Calculated properties

Calculations on the reaction Si-O + HBr → Si-Br + H-O of one molecule with one Si-O bond in amorphous SiO2 with one OH group to six Si (modelled as Si36O75H6) (at one 1.64 Å bond picked for a low transition state, with the attacked Si bonded to 4 O, and the leaving O to 2 Si at an angle of 125° to the bond) with r2SCAN+rVV10 (remark: the glass is a bond-switching model) yield a zero-point shift in the energy of the molecular precursor state at the bond (free gas and empty glass as reference) of 0.04 eV and a zero-point energy correction to the reaction energy (relative to the free gas and the empty glass) of 0.14 eV.
Calculations on the defect pair of interstitial oxygen and off-center chlorine substituting for aluminum in Cu-Al compound CuAl2 [I4/mcm] (θ phase, 96-site supercell, Cl–O distance 5.88 Å, no common host neighbours, Cl coordinated by 3 Al and O by 4 Al) with r²SCAN yield a change in total relaxation volume on association of the two defects of -0.4 Å^3, a max. displacement of a matrix atom of 0.47 Å, a Bader charge on Cl of -1.04 e, a minimum Cl-Al distance of 2.39 Å, a Cl off-site displacement of 1.29 Å and a Bader charge on O of -1.82 e.
With GGA-PBEsol, we obtain for the band of the bend of CH bonded to two C and Ir (the 4th highest in wavenumber of 8 such; one mode per cell) at the reacting site after the step O-H* + Ir(EtCp)(cod) → O-Ir(cod)* + EtCpH (cod = 1,5-cyclooctadiene) on low-cristobalite SiO2(101) (single-silanol coverage: 4.9 nm⁻²) (A_cell = 1.6 nm²) (remark: not checked against measurements; another conformer than in r2SCAN+rVV10; the product may have lower forms) an IR band intensity per simulation cell (electric field along the surface normal) of 6.1 km/mol.
With RPBE, we obtain for strontium fluoride (SrF2) [Fm-3m] (fluorite, sheared on the (001) plane in the [110] direction, all other stresses relaxed to zero) a shear force per unit deformed area at 21% shear strain of 3.55 GPa.
With harmonic transition-state theory on r2SCAN+rVV10//rev-vdW-DF2, we obtain for the reaction Ti(N(CH3)2)2Cl2* → Ti(N(CH3)2)2Cl* + Cl* on Al-terminated Al3Ti(110) precovered with 2.9 N(CH3)2 per nm² (lateral cell area: 1.4 nm²) (remark: the same calculation in rev-vdW-DF2 missed its lab check on clean surfaces' barriers; the barrier may be too high, as the path starts above the reactants' lowest state; may include the slab's own magnetism; the program warned about an electronic state; the layer rearranges into a higher form than its reference, and a lower one may exist; may be too fast, as any rise to the separated fragments isn't counted) a log10 of the reactive sticking probability at 300 °C, assuming no blocking by the layer of -8.3.
Calculations on perovskite-phase SrTiO3 with Ba occupying 6 of the Sr sites and Zr occupying 6 of the Ti sites in 8 formula units (SG Cm, 1 SQS, stress = 0, pseudocubic a ≤ b ≤ c) with r2SCAN+rVV10 (remark: not checked against measurements) yield an a of 4.119 Å, a unit-cell edge length b of 4.119 Å, a cell parameter along the c axis of 4.146 Å, a V/f.u. of 70.34 Å^3, an average bond angle at anions shared by neighboring octahedra of 169.4 deg and a largest departure of a unit-cell angle from 90° of 0.1 deg.
With r2SCAN with HSE06 band edges, we obtain for a B substitutional on Al (B_Al) in ordered In0.25Al0.75P [P-43m] (ordered phase of the alloy, optimal growth conditions for incorporation, chemical potentials of -0.26 eV (B) and -0.79 eV (Al) relative to their elemental references) (remark: not checked against measurements) a defect formation energy of the +2 charge state for EF at the valence band edge of 2.17 eV, a defect formation energy of the 0 charge state for EF at the valence band edge of 1.64 eV and a midgap formation energy of 1.64 eV.
With r2SCAN on r2SCAN+rVV10 geometries, we obtain for the reaction Si-O + NH3 → Si-NH2 + H-O of one molecule with one Si-O bond in amorphous phase of CaMgSi2O6 (at one 1.65 Å bond selected for low product energy, attacked Si coordinated by 4 O, leaving O by 1 Si and 2 Mg, its other bonds at 113° and 125° to the breaking bond) (remark: not checked against measurements; a learned potential made the glass; other bonds change too; the search is unsure in glasses with a metal) an energy of the molecular precursor state relative to the gas-phase molecule plus the empty glass of 0.13 eV.
Calculations on antipolar orthorhombic (Pbca) HfO2 with S on 3.12% of the anion sites (Hf32O62S2 supercell, cell shape and volume relaxed to zero stress) with HSE06 on r2SCAN+rVV10 geometries (remark: not checked against measurements) yield an energy of the highest filled state with respect to the polar Pca2_1 phase's, with the anions as the alignment reference of -0.86 eV and a ΔEC relative to the polar Pca21 phase (aligned at the anions) of -0.17 eV.
With r²SCAN, we obtain for an interstitial H atom (H_i) in Ta [P42/mnm] (alternative low-energy site, H coordinated by 4 Ta, 1.93 Å from the nearest ideal Ta position) a minimum H-Ta distance of 1.97 Å.
Calculations on a B–Be defect pair (B_Ga–Be_Ga) in hexagonal GaN (charge 0, spin 1/2, about Cs symmetry, nucleus: Ga with 4 N at 1.95 Å, 4.5 Å from the atom with the most spin, mean of 2 alike) with HSE yield a ⁶⁹Ga quadrupole coupling constant of 1.84 MHz, a quadrupolar asymmetry parameter ηQ of 0.34 and a spin density integrated over the atom's Voronoi cell of 0.000 electrons.
Calculations on the reaction CH3CHCH3* → CH3CCH3* + H* on Mo/Si-terminated tetragonal MoSi2(110) with harmonic transition-state theory on rev-vdW-DF2 (remark: this method missed its lab check on barriers) yield a 200 °C forward rate constant, log10(k/s⁻¹) of 7.0, a 300 °C forward rate constant, log10(k/s⁻¹) of 8.0, a 400 °C forward rate constant, log10(k/s⁻¹) of 8.8 and a lg(k_rev/s⁻¹) at 300 °C, site-normalised, unit coverages of 6.8.
Calculations on a Cl atom (bonded to Si, and to Ta of the surface; one of 2 alike) of intact adsorbed SiH2Cl2 on clean (100) facet of the cubic polymorph of TaN (distorted structure) (areal coverage of 0.65 per square nanometer) with RPBE ΔSCF on r2SCAN+rVV10 geometries (remark: its lab check passed, but had no case like this; the thin slab distorts; the surface is metastable, as it has a lower form; the slab is probably too thin, so it may be 0.4 eV off; at best metastable, as a reacted form is lower) yield an EB(Cl 2p3/2) (EF = 0, calibrated to one experimental line) of 199.82 eV.
With transition-state theory on r2SCAN+rVV10, we obtain for a single Hf adatom on Mg(0001) (remark: this method missed its lab check on barriers; the adatom is partly embedded, or the surface buckles under it; only a scale, as the barrier is under 3 kT) a Γ_hop per path in the easiest direction at 25 °C of 8.7e+10 s⁻¹, a Γ_hop per path in the easiest direction at 100 °C of 1.5e+11 s⁻¹, a Γ_hop per path in the easiest direction at 250 °C of 2.6e+11 s⁻¹ and a Γ_hop per path in the easiest direction at 400 °C of 3.6e+11 s⁻¹.
With r2SCAN+rVV10, we obtain for wurtzite-structure GaN containing 16.7 at.% zinc and 16.7 at.% hafnium relative to total cations ((0001) epitaxial film, biaxial strain of 0%, alloy modelled by one Ga32Zn8Hf8N48 SQS, spatially uniform P reversal passing through hexagonal BN-like layers) (remark: not checked against measurements) a polarization switching barrier of 373.6 meV per formula unit, a reaction energy of polarization switching, E_final − E_initial, without dopant rearrangement of -3.9 meV per formula unit and a half of the polarisation reversal 2P_s along the c-axis of 123.2 μC cm⁻².
With r2SCAN molecular dynamics, we obtain for one impact of a neutral 25 eV Ar atom on F-modified Si(100) (16.9 F nm⁻² added to the bare p(2×2) buckled-dimer reconstruction) (at normal incidence onto a 0 K slab, aimed 0.1 Å from the highest Si, flight line 1.43 Å from F (height 0.7 Å above the top) and 1.53 Å from F (height 0.7 Å above the top)) (remark: one trajectory, not a mean) a max. Ar depth relative to the highest host atom (positive below, negative above) of -1.36 Å, a projectile–F d_min over the whole run of 1.88 Å and a projectile–Si d_min over the whole run of 1.57 Å.